Calculated properties

Rh(acac)3(ads) → Rh(acac)2(ads) + acac(ads) on CO-precovered Rh(111) (3.8 CO/nm²), 1.57 nm² cell, acac: acetylacetonate by harmonic transition-state theory on rev-vdW-DF2 (remark: this method missed its lab check on clean surfaces' barriers; any barrier to entering the layer is left out; DFT didn't follow the whole path; may be too fast, as any rise to the separated fragments isn't counted) => log10 of the reaction probability per collision from the gas (300 °C, if the layer doesn't block it) 0.0
dissociation of adsorbed CH3CH2I into CH2CH2I* and H* on Ru(0001) carrying 0.6 p-cymene per nm², 1.59 nm² cell, cymene: p-cymene by harmonic transition-state theory on rev-vdW-DF2 (remark: this method missed its lab check on clean surfaces' barriers; any barrier to entering the layer is left out; the saddle is mainly another motion than the bond's breaking; may be too fast, as any rise to the separated fragments isn't counted; a reactant or product has no intact minimum; further bonds break past the saddle) => log10 of the reaction probability per collision from the gas (300 °C, if the layer doesn't block it) 0.0
elementary step Al(CH3)3* → Al(CH3)2* + CH3* on Mo(110) at an I precoverage of 5.3 nm⁻², 1.12 nm² cell by harmonic transition-state theory on RPBE//rev-vdW-DF2 (remark: getting through the layer probably has a higher barrier; DFT didn't follow the whole path; may be too fast, as any rise to the separated fragments isn't counted) => log10 of the reaction probability per collision from the gas (300 °C, if the layer doesn't block it) -20.3